{"formula": "Ga4Al2BP7", "sg": "R3m, #160", "case": "substitutional Cd on the Ga site (site 4 of 4), 1/16 substitution", "xc": "DFT-HSE06", "computed energy gap between occupied and unoccupied states [eV]": 0.000}
{"formula": "ZrPd2O6", "sg": "P-31m", "case": "Ag substituting for Pd, 1 in 6", "xc": "mBEEF", "net spin magnetic moment per cell [μ_B]": 1, "maximum local spin moment [μ_B]": 0.401}
{"formula": "wurtzite GaAs", "case": "substitutional Pt on the Ga site, doped with 2.78% platinum", "xc": "DFT-HSE06", "remark": "doubtful", "computed widest gap in the density of states around E_F [eV]": 0.496, "net spin magnetic moment per cell [μ_B]": 0.500, "maximum local spin moment [μ_B]": 0.103, "observed": "undoped GaAs (phase not stated): band gap 1.4 eV (direct, absorption edge)"}
{"formula": "CmCl3", "sg": "P63/m, #176", "case": "(0001)-oriented surface, t_film = 8.2 Å", "xc": "DFT-PBEsol", "E_vac − E_VBM [eV]": 6.70}
{"formula": "Ge3Si3N8", "sg": "Cc, #9", "case": "neutral N vacancy (site 6 of 8), 28-atom supercell", "xc": "DFT-r2SCAN", "computed widest gap in the density of states around E_F [eV]": 1.707, "computed energy gap between occupied and unoccupied states [eV]": 0.826}
{"formula": "Mg6Pd2Cu", "sg": "P-3m1, #164", "case": "(11-20)-oriented surface, t_film = 9.1 Å", "xc": "DFT-PBEsol", "computed band gap [eV]": 0.00}
{"formula": "HfNi8", "sg": "I4/mmm, #139", "case": "(110)-oriented surface, t_film = 10.7 Å", "xc": "HISS", "computed band gap [eV]": 0.00}
{"formula": "VIrO5", "sg": "C2/c, #15", "case": "neutral vanadium vacancy, 28-atom supercell", "xc": "DFT-PBEsol", "near-Fermi-level density of states (DOS, window half-width ≈ 0.4 eV) [states/eV per atom]": 0.443, "spin polarization near the Fermi level [%]": 17.12, "net spin magnetic moment per cell [μ_B]": 2.908, "maximum local spin moment [μ_B]": 0.629}